r2SCAN+DMFT at 600 K with a fixed double counting run on Fe4GaAl3 [Pmmm], double counting: fixed, kelvin: 600 finished: magnetic ions' share of the states at the poorer edge of the gap by DMFT, taken as 0 if there is no gap or a wide band sets it = 0.00 %
r2SCAN+DMFT at 600 K with a fixed double counting run on D03 Fe3Co [Fm-3m], double counting: fixed, kelvin: 600 finished: magnetic ions' share of the states at the poorer edge of the gap by DMFT, taken as 0 if there is no gap or a wide band sets it = 0.00 %
r2SCAN+DMFT at 600 K with a fixed double counting run on Fe3GaGe2 [P6/mmm], double counting: fixed, kelvin: 600 finished: magnetic ions' share of the states at the poorer edge of the gap by DMFT, taken as 0 if there is no gap or a wide band sets it = 0.00 %
r2SCAN+DMFT at 600 K run on Lu2NiMnO6 [P21/c], double counting: following, kelvin: 600 finished: magnetic ions' share of the states at the poorer edge of the gap by DMFT, taken as 0 if there is no gap or a wide band sets it = 51 %
r2SCAN+DMFT at 600 K with a fixed double counting run on Fe3Co2 [R-3m], double counting: fixed, kelvin: 600 finished: magnetic ions' share of the states at the poorer edge of the gap by DMFT, taken as 0 if there is no gap or a wide band sets it = 0.00 %
r2SCAN+DMFT at 600 K with a fixed double counting run on TiNbFe4 [P-3m1], double counting: fixed, kelvin: 600 finished: magnetic ions' share of the states at the poorer edge of the gap by DMFT, taken as 0 if there is no gap or a wide band sets it = 0.00 %
r2SCAN+DMFT at 300 K with U = 5.8 eV and a fixed double counting run on Sr4V3O10 [I4/mmm], u: 5.8, double counting: fixed, kelvin: 300 finished: magnetic ions' share of the states at the poorer edge of the gap by DMFT, taken as 0 if there is no gap or a wide band sets it = 0.00 %
r2SCAN+DMFT at 600 K run on Ni4TiGeO8 [F-43m], double counting: following, kelvin: 600 finished: magnetic ions' share of the states at the poorer edge of the gap by DMFT, taken as 0 if there is no gap or a wide band sets it = 3 %